| crystal | space group | system | functional | remark | result |
|---|---|---|---|---|---|
| GaAs | F-43m | Sb on As's site at the As core of the 30° Shockley partial, Burgers vector 1/6⟨112⟩, line along ⟨110⟩, glide plane (111), core structure: glide set, with its core atoms paired along the line, one defect per 16.0 Å of line | r2SCAN | this method missed its lab check in Si | binding energy to the dislocation (positive if they attract, Fermi level 0.1 eV above the valence band) 0.24 eV; binding energy to the dislocation (positive if they attract, Fermi level 0.65 eV above the valence band) 0.24 eV |
| cubic carborundum | F4̄3m, no. 216 | Ge on Si's site at the C core of the Lomer edge dislocation, Burgers vector 1/2⟨110⟩, line along ⟨110⟩, glide plane (001), core structure: 5/7 ring, one defect per 12.3 Å of line | r2SCAN | this method missed its lab check in Si; the crystal between the cell's cores is strongly sheared | binding energy to the dislocation (positive if they attract, charge 0) 0.60 eV |